| formula | space group | case | theory | remark | result |
|---|---|---|---|---|---|
| 3C-SiC | - | aluminum-boron pair (Al_Si–B_C), 3C polytype, charge -1, spin 1/2, about C3v symmetry, nucleus: Si with 4 C at 1.87 to 1.89 Å, 4.66 Å from the atom with the most spin, mean of 3 alike | DFT-HSE06 | the isotropic part lacks core polarization | ²⁹Si isotropic hf coupling (A_xx + A_yy + A_zz)/3 -5.01 MHz; ²⁹Si anisotropic hyperfine parameter b (with A∥ = a + 2b) -1.16 MHz |
| 2H-AlN | - | carbon-germanium pair (C_N–Ge_Al), charge +1, spin 1/2, about Cs symmetry, nucleus: Al with 3 N at 1.87 to 1.91 Å and 1 C at 1.97 Å, 1.97 Å from the atom with the most spin, mean of 2 alike | PBEsol on HSE06 geometries | the isotropic part lacks core polarization | isotropic component of the aluminum-27 hyperfine interaction -13.8 MHz; ²⁷Al dipolar hyperfine coupling b (A_∥ = a_iso + 2b) 3.00 MHz |
| single Cr adatom on θ-TaN(0001), with a full layer of NH in the places of the next N | - | - | rev-vdW-DF2 | the same calculation in r2SCAN+rVV10 missed its lab check on metal adatoms; an idealized termination | E_ads (vs. isolated atom, negative = bound) -2.672 eV |
| rhombohedral Bi2Se3 | - | phosphorus interstitial, best-case growth conditions for incorporation, μ_P = 0 eV with the elemental standard state as zero | r²SCAN+rVV10 with HSE06 band edges | a lower state may be missing; an unsure finite-size correction; not checked against measurements | formation energy at the VBM for charge state +5 0.05 eV |
| reaction Ni(tmeda)Cl2* → Ni(CH3N(CH3)CH2CHN(CH3)CH3)Cl2* + H* on Al/Ni-terminated NiAl(110) precovered with 5.5 C2H5 per nm² | - | 1.64 nm² cell, tmeda: tetramethylethylenediamine | r²SCAN+rVV10//rev-vdW-DF2 | the same calculation in rev-vdW-DF2 missed its lab check on clean surfaces' barriers; the layer has a lower arrangement that the search missed; the layer rearranges into a higher form than its reference, and a lower one may exist; the search may have missed a lower arrangement of the layer; the barrier may be too low, as DFT didn't follow the whole path; only an estimate, as no saddle converged; may be bound too weakly, as this method favours another spin | energy barrier for the surface reaction from the adsorbed initial state 2.64 eV; transition-state energy referenced to the vapor-phase reactant 1.90 eV; change in transition-state energy from the clean surface, with both energies relative to the gas 1.08 eV |
| amorphous mixed oxide of indium, gallium and zinc in the atomic proportions 4:1:1 | - | Zn atom (bonded to 4 O; 3.67 Å from the defect) at an O vacancy holding one H (charge -1; as H on metal; the missing O was bonded to 3 In; nearest metals In at 2.0 Å, In at 2.1 Å, In at 2.3 Å, In at 3.1 Å and In at 3.3 Å) | LAK on r²SCAN geometries | such values missed their lab check; a learned potential made the glass; metals trap two of the electrons, and in HSE06 such forms are almost never as stable as charge +1; includes a lasting rearrangement of the glass | ⁶⁷Zn NQCC (C_Q) 27.3 MHz |
| gas-phase dissociation Ti(NH2)3(NMe2) → Ti(NH2)3 + NMe2 | - | - | CCSD(T)//ωB97X-D3(BJ) | not checked against measurements | D_0 3.47 eV |
| Hf impurity at the Σ5 (210)[001] symmetric tilt grain boundary in face-centered cubic Cu | - | Γ = 1/0.86 atoms/nm² | DFT-r2SCAN | this method missed its lab check | solute binding energy at the most stable site relative to a substitutional site in bulk Cu, negative if bound -0.93 eV |
| B on Si's site with added H near the interface of pseudomorphic Si0.75Ge0.25 on Si(001) | - | 0.7 Å into the Si0.75Ge0.25 from interface 1 | TASK | one site in one model; shallow levels aren't counted | sole stable charge state within the Si0.75Ge0.25 band gap 0.00 e |
| Mo2C | Pbcn, No. 60 | potassium substitutional on molybdenum | DFT-r2SCAN | - | q_Bader(K) 0.53 e; K magnetic moment 0 μB; relaxation volume 9.6 Å^3; minimum K-C distance 2.35 Å; minimum K-Mo distance 2.83 Å |
| amorphous In-Zn oxide (In:Zn = 2:1) | - | In atom (bonded to 6 O; 2.71 Å from the defect) at interstitial H (charge -1; as a hydroxyl; nearest metals Zn at 2.4 Å, Zn at 2.6 Å, In at 2.7 Å, In at 2.8 Å and In at 2.8 Å) | DFT-r2SCAN | such values missed their lab check, which had only other elements; a learned potential made the glass; it may ionize in a larger cell; metals trap two of the electrons, and in HSE06 such forms are almost never as stable as charge +1 | indium-115 quadrupolar coupling C_Q 167 MHz; electric field gradient asymmetry parameter 0.74 |
| near-interface V_S–H defect in an a-Al2O3/ML MoS2 stack | - | 1.5 Å from interface 1 in monolayer MoS2 | HSE06+D3(BJ) | one site in one model; this method missed its lab check | E_t − E_V (0/-1, ML MoS2) 1.36 eV |
| lone Pt adatom on stepped Ag(111) at the B step (triangular microfacet) | - | - | RPBE | the adatom is metastable, as it's lower once it enters or rearranges the surface | step-foot site energy referenced to the terrace -0.717 eV |
| bare monoclinic ZrO2(-111) | - | N atom (bonded to 2 C and Zr, and to Zr of the surface; one of 2 alike) of intact adsorbed Zr(NEtMe)4, coverage 0.75 per nm² | r²SCAN ΔSCF on r²SCAN+rVV10 geometries | its lab check passed, but had no case like this | N 1s BE (vs. E_vac of the adsorbate-free surface, one-point calibration to experiment) 402.50 eV |
| single manganese atom on the (110) face of iridium | - | - | transition-state theory on r²SCAN+rVV10 with PBEsol's prefactor | this method missed its lab check on barriers; the slab's magnetism may be an artefact; the prefactor is assumed, and may be tenfold off | surface exchange rate per path for the adatom at 25 °C 5.4e-07 s⁻¹; surface exchange rate per path for the adatom at 100 °C 0.0031 s⁻¹; surface exchange rate per path for the adatom at 250 °C 59 s⁻¹; surface exchange rate per path for the adatom at 400 °C 14000 s⁻¹ |
| 2H-CdSe (P6₃mc) doped with I at 6.25% of the Se sites (1.1×10²¹ I per cm³) | - | periodic dopant array, charge state q = 0, cell fixed to the undoped r2SCAN+rVV10 lattice, no SOC | TASK on r²SCAN geometries | not checked against measurements | theoretical undoped host band gap 2.083 eV |
| gas-phase abstraction Cu(P(CH3)3)(acac) + NH2 → Cu(P(CH2)(CH3)2)(acac) + NH3 | - | acac: acetylacetonate | ωB97X-D3(BJ) | - | activation entropy at 298 K and 1 bar relative to the separated reactants on the doublet surface -172.5 J/(mol K); ZPVE term in the enthalpy barrier for the doublet channel with respect to infinitely separated reactants 4.6 kJ/mol |
| Ge at the coincidence interface of Cu(111) with O-terminated α-quartz SiO2(0001) | - | one solute atom per 0.66 nm², matched at 4:1 surface cells, rotated by 0°, SiO2 strained by 2.8% and 2.8% | RPBE | the same calculation in r2SCAN missed its lab check; an idealized interface, with no sites tried inside the SiO2; the conductor would break within itself first; the bare oxygen-rich face may have a lower form | solute-induced change in the work of separation per solute atom in the Rice-Wang model, solute on the Cu side after fracture (negative = embrittling) -0.39 eV |
| Al3Nb | I4/mmm, No. 139 | vacancy-mediated migration of zirconium, substituting for Al, as a complex with a vacant Al site | DFT-r2SCAN | not checked against measurements | impurity–vacancy binding energy (positive if attractive) 0.18 eV |
| Ar at the coincidence interface of Mo(110) with Al-terminated α-Al2O3(0001) | - | one solute atom per 0.77 nm², matched at 11:4 surface cells, rotated by 7.1°, Al2O3 strained by 2.4% and -3.9% | DFT-r2SCAN | not checked against measurements; an idealized interface, with no sites tried inside the Al2O3; the cell's two interfaces act on each other across the thin layer; a lower, rearranged form isn't counted | solute binding energy at the most stable site relative to a substitutional site in bulk Mo, negative if bound -4.23 eV |
| ScF3(100) at its sixfold site | - | reaction Sc* + 3 F* + 2 HBr(g) → Sc vacancy + ScFBr2(g) + 2 HF(g) at a top Sc atom (originally bonded to 6 F), 1.62 nm² cell | rev-vdW-DF2//r²SCAN+rVV10 | r2SCAN+rVV10 missed its lab check on which materials etch; includes a rearrangement of the surface; the vacancy's form may be peculiar to r2SCAN+rVV10 | overall reaction energy, normalized per atom removed 4.64 eV |
| ZrHfO4 | Pc, No. 7 | lanthanum-vacancy pair (La_Hf–Vac_O), polar orthorhombic phase, Hf and Zr in alternate (001) planes, charge -3, on the O site with 2 Hf at 2.04 to 2.13 Å and 1 Zr at 2.17 Å, atom: Hf with 6 O at 2.07 to 2.30 Å, 2.1 Å from the defect | HSE06 ΔSCF on r²SCAN geometries | such values missed their lab check, which had only other elements; the frozen core may make Hf's shifts 10 to 20% too large | E_B(Hf 4f) − E_B(Hf 4f, perfect crystal) -2.00 eV |
| Mn-substituted 4H-SiC (P63mc, 2.78% of Si atoms replaced, dopant density 1.3×10²¹ cm⁻³) | - | ordered array of neutral impurities on quasi-cubic (k) sites, 4 nearest-neighbor C, pure host's r2SCAN lattice, local symmetry 3m, spin-orbit coupling neglected | DFT-r2SCAN | not checked against measurements; another form is close in energy, and other methods may prefer it | theoretical mean energy of the lowest majority-spin impurity band in the gap above the valence band edge 1.15 eV; theoretical bottom of the lowest majority-spin impurity band in the gap, above the valence band edge 0.88 eV; theoretical majority-spin lowest impurity band in the gap, top above the valence band maximum 1.60 eV; occupancy of the lowest majority-spin impurity band in the band gap 83 %; Mn-projected weight of the lowest spin-majority gap impurity band 51 %; manganese-neighbour weight of the lowest majority-spin impurity band in the gap 24 % |
| gaseous RhCp(NCMe) | - | name: (acetonitrile)(cyclopentadienyl)rhodium | ωB97M-V//ωB97X-D3(BJ) | - | proportion of Rh 4d character in the vertically ionised molecular orbital 32 %; proportion of N 2p character in the vertically ionised molecular orbital 28 % |
| reaction of adsorbed Si3H8 with adsorbed Cl to form adsorbed SiH3SiH2SiH2 and HCl on the Si-terminated (210) surface of HfSi (lattice constants b < c < a) | - | - | r²SCAN+rVV10//rev-vdW-DF2 | the same calculation in rev-vdW-DF2 missed its lab check; an adsorbate has partly split; a reactant or product has no intact minimum | transition-state energy relative to the separately adsorbed reactants 2.09 eV |
| reaction Ru(C2H5)Cp(CO)2* → Ru(CH3CH)Cp(CO)2* + H* on Ru(10-15) precovered with 11.8 H per nm² | - | A = 1.69 nm² | r²SCAN+rVV10//rev-vdW-DF2 | the same calculation in rev-vdW-DF2 missed its lab check on clean surfaces' barriers; the top lies below the separated reactants or products | energy barrier for the surface reaction from the adsorbed initial state -0.04 eV; transition-state energy referenced to the vapor-phase reactant -2.63 eV |
| diamond-cubic Ge | Fd-3m, No. 227 | sulfur-oxygen pair (S_Ge–O_i), most favourable atomic arrangement for each defect charge | DD-r²SCAN | - | (0/1+) defect level above the top of the valence band 0.41 eV; pressure coefficient of the (+1/0) charge transition level with respect to the valence band edge -14 meV/GPa; shift per unit pressure of the (+1/0) trap depth measured from the conduction band edge, E_C − E_T 63 meV/GPa |
| single tin atom on the (110) face of rhodium | - | - | transition-state theory on PBEsol | the same calculation in r2SCAN+rVV10 missed its lab check on barriers | surface-diffusion hop rate per path, lowest-barrier direction, 25 °C 46000 s⁻¹; surface-diffusion hop rate per path, lowest-barrier direction, 100 °C 1.5e+06 s⁻¹; surface-diffusion hop rate per path, lowest-barrier direction, 250 °C 8.2e+07 s⁻¹; surface-diffusion hop rate per path, lowest-barrier direction, 400 °C 7.5e+08 s⁻¹ |
| adsorbate-free RuAl(110) | - | ordered monolayer of the carboxylic acid C9H18O2 (R-COOH → RCOO* + ½ H2, R = octyl), molecules packed at 3.19 per nm², 2 to a cell | optB88-vdW on rev-vdW-DF2 geometries | not checked against measurements; r2SCAN+rVV10's magnetism here may be an artefact; noisy by about 0.05 eV | WF of the uncoated surface 4.92 eV |
| bare Co(0001) | - | band of the antisymmetric Hf-Cl stretch of Cl bonded to Hf (one mode per cell) at the reacting site after the step HfCl4 → HfCl3* + Cl*, 0.8 nm² cell | r²SCAN+rVV10 | not checked against measurements; the product may have lower forms | IR intensity per cell with the field normal to the surface 0.6 km/mol |
| β-Ga2O3 | C2/m | In on Ga's site next to interstitial O, charge -1, spin 1/2, on the Ga site with 6 O at a mean 2.00 Å, about C1 symmetry, nucleus: O with 3 Ga at 1.80 to 1.97 Å, 4.54 Å from the atom with the most spin | DFT-HSE06 | this charge is never the stable one | p-orbital spin population in the atom's PAW sphere 0.013 electrons |
| α-Al2O3 | R-3c | Mn on Al's site, charge +1, spin 3/2, about C3 symmetry, nucleus: Mn with 6 O at 1.87 to 1.92 Å, part of the defect and with the most spin | DD-PBE0 on HSE06 geometries | not checked against measurements | C_Q(⁵⁵Mn) 2.09 MHz |